First-principles data

With LDA, we obtain for MnPd [P4/mmm] (+1% biaxial strain in the (001) plane) (remark: not the ground state) a calculated bandgap energy of 0.00 eV.

Calculations on F [C2/m] with rVV10 yield a calculated bandgap energy of 2.00 eV.

Calculations on Co2Pd2SbAs [P4mm] with BLYP yield a calculated bandgap energy of 0.00 eV.

Calculations on Be3Hg2SnSe6 [C2] with HSE06 yield a calculated bandgap energy of 1.66 eV.

Calculations on AgLaCaS2Se [Cmcm] (on the lattice of PbLaAgS2Se) with HSE06 yield a calculated bandgap energy of 2.63 eV.

With SCAN, we obtain for In2Si [Fm-3m] a calculated bandgap energy of 0.00 eV.

Calculations on Ga4BSbAs4 [Imm2] with HSE06 yield a calculated bandgap energy of 0.62 eV.

Calculations on VS2H [R3m] with PBEsol+DMFT yield a calculated bandgap energy of 1.01 eV.

With PBEsol, we obtain for antifluorite ReK2Cl6 [Fm-3m] (-1.5% uniaxial strain along [001]) (remark: not the ground state) a calculated bandgap energy of 0.71 eV.

With HISS, we obtain for FeCo3Pt [P21/m] a calculated bandgap energy of 0.00 eV.

With HISS, we obtain for PbSrBa [P4/nmm] a calculated bandgap energy of 0.53 eV.

Calculations on C5H6N2O5 [P-1] (at 2 GPa) with DD-RSH-CAM yield a calculated bandgap energy of 4.88 eV.

With HSE06, we obtain for AlNaSiTe4 [I-4] a calculated bandgap energy of 2.51 eV.

With M11, we obtain for GaCd2CuS4 [Pmn2_1] a calculated bandgap energy of 6.88 eV.

Calculations on Mg10SeSTe8 [C222] with r²SCAN yield a calculated bandgap energy of 2.83 eV.

Calculations on Al3Ga2InSb6 [R3] with PBEsol yield a calculated bandgap energy of 0.29 eV.

With PBEsol, we obtain for BeLi2SiTe4 [P1] (+4.5% biaxial strain in the (001) plane, other dimensions held) a calculated bandgap energy of 0.71 eV.

With LDA, we obtain for C4H8N3O4P [P1] a calculated bandgap energy of 3.37 eV.

With HSE06, we obtain for AgLi2AcBi2 [P-3m1] (on the lattice of NaLi2AcBi2) a calculated bandgap energy of 0.55 eV.

With HSE06, we obtain for MoAs2 [C2/m] (+2.4% biaxial strain in the (001) plane) a calculated bandgap energy of 0.00 eV. Measurements on unstrained MoAs2 (C2/m) find a band gap of 0 eV (a metal, no gap).

Calculations on AgCo3Ru [R3m] with BEEF-vdW yield a calculated bandgap energy of 0.00 eV.

Calculations on AlB2-type ZrB2 [P6/mmm] (-3% uniaxial strain along [1-100], other dimensions held) with HSE06 yield a calculated bandgap energy of 0.00 eV.

With HSE06, we obtain for scrutinyite (PbO2) (-2.4% uniaxial strain along [100], other dimensions held) a calculated bandgap energy of 0.33 eV. In experiments on unstrained PbO2 (β, P42/mnm), the optical gap is 1.7 eV.

With HSE06, we obtain for Bi2SnHf6 [P-62m] (+3% uniaxial strain along [0001]) a calculated bandgap energy of 0.00 eV.